Compound	Symmetry	Case	Method	Computed energy band gap [eV]
Ba-Ca-Mg compound Ba$_6$CaMg	No. 139	(100) face, t$_{film}$ = 6.4 Å	HSE12s	0.00